Calculated properties

When a magnesium–lanthanum defect pair (Mg_Hf–La_Hf) in ferroelectric orthorhombic hafnium(IV) oxide (0 charge state, S = 1/2, symmetry close to C1) is calculated with DD-PBE0 on HSE06 geometries (remark: the electron may be partly the host's own), the summed spin population Σρ(Hf) is -0.03 electrons, the summed spin population Σρ(La) is 0.00 electrons, the summed spin population Σρ(Mg) is 0.00 electrons and the summed spin population Σρ(O) is 1.03 electrons.